Calculations on Pt35SnS36 [Pmmm] with r2SCANh yield a net moment of 0.0 μB per atom. With r2SCAN meta-GGA, we obtain for monoclinic Mg2V4B10F [C2/m, No. 12] a volume of 9 Å³ per atom. With r2SCAN+rVV10, we obtain for Li_i in orthorhombic MgHfSe3 [Fddd, No. 70] (remark: in a cell of 20 atoms) a volume that one added Li atom takes up of -1.0 Å³. Calculations on orthorhombic Mn5Co2N [Cmmm, No. 65] with r2SCAN meta-GGA yield a shear modulus of 91 GPa and a Young's modulus of 220 GPa. With r2SCAN+rVV10, we obtain for trigonal TlIn7N8 [P3m1, No. 156] a bulk modulus of 139 GPa. With r2SCAN meta-GGA, we obtain for monoclinic LaAcCu4 [C2/m, No. 12] a net moment of 0.0 μB per atom. Calculations on a (011)-oriented surface of orthorhombic Ba3PO2N2H [Pnma, No. 62] with r2SCAN meta-GGA (remark: about 0.4 eV less on a face of like energy) yield a semilocal electron affinity of -0.23 eV and a semilocal ionisation energy of 2.52 eV. With the study of adsorption in HSE06+D4 (starting from r2SCAN+rVV10's structures), we obtain for a (001)-oriented surface of orthorhombic K3VSe4 [Pnma, No. 62] (slab: large) an adsorption energy of H by HSE06+D4 of 0.00 eV. Calculations on tetragonal Th2Au2In [P4/mbm, No. 127] with r2SCAN meta-GGA yield an energy of formation of -0.7 eV per atom. Calculations on Ca12Ga8Al3Si12AsN36 [P1] with HSE06 hybrid DFT yield a computed band gap with spin-orbit coupling of 3.63 eV. With r2SCAN meta-GGA, we obtain for orthorhombic Na2Si3O7 [Cmc21, No. 36] a mean surface energy of the equilibrium shape of 0.79 J/m², a share of the equilibrium shape on its main form of face of 58 % and a flatness of the equilibrium shape of 3.43. With r2SCAN meta-GGA, we obtain for TlVO3 [C2/c] a volume of 18 Å³ per atom. Calculations on trigonal ZnCl2 [P-3m1, No. 164] with r2SCAN+rVV10 yield a computed band gap of 5.0 eV. With r2SCAN meta-GGA, we obtain for rhombohedral YZr3N4 [R-3m, No. 166] a computed band gap of 0.0 eV. With r2SCAN+rVV10, we obtain for cubic AgTe3 [Im-3m, No. 229] a bulk modulus of 60 GPa. Calculations on H_i in rhombohedral BC2N [R3m, No. 160] with r2SCAN+rVV10, against HSE06's band edges yield a defect's donor level, below the conduction-band bottom of 1.69 eV, a defect's acceptor level, above the valence-band top of 3.33 eV, a defect's deepest level, from the nearer band edge of 1.69 eV and a formation energy of interstitial H⁺ at the valence-band top of 2.58 eV. With PET-MAD, we obtain for the (310) surface of Y2CrO6 [C2/c] an adsorption energy of whole CH4 by a learned potential, which relaxed the structures of -0.32 eV. Calculations on hexagonal K5Au3Hf4O12 [P-62m, No. 189] with HSE06 hybrid DFT yield a computed least direct gap of 2.80 eV and a computed band gap with spin-orbit coupling of 2.63 eV. With r2SCAN meta-GGA, we obtain for a (130)-oriented surface of monoclinic Li2CuAl3Ge6N12 [Pc, No. 7] (remark: may be polar) a surface energy of 1.9 J/m². Calculations on monoclinic Hf10CuC8S4 [P2/m, No. 10] with r2SCAN meta-GGA yield a net moment of 0.0 μB per atom. With band alignment in G0W0 (on r2SCAN's bands), we obtain for a (11-20)-oriented surface of rhombohedral Na3AsO3S [R3c, No. 161] an ionisation energy by G0W0 at the most stable face of 6.82 eV and an electron affinity by G0W0 of 0.56 eV. With DFT-LDA, we obtain for tetragonal W2Pt [P4/nmm, No. 129] a density of 20.45 g/cm³, an energy above competing phases of 150 meV/atom and a states at Fermi level of 0.68 per eV per atom. With r2SCAN meta-GGA, we obtain for He_i in monoclinic Y2WC2 [C2/c, No. 15] a change of the cell's net moment with one He atom added of 0.00 μB. With r2SCAN+U, we obtain for trigonal Ca2Fe2O5 [P-3m1, No. 164] a shear modulus of 58 GPa and a Young's modulus of 152 GPa.